Computed values

We ran PET-MAD-S 1.6+D3(BJ) (machine-learned potential) on a sheet of BiSb3Te6 (Cm) (1 layer) and found that its cleavage energy is 0.35 J/m2.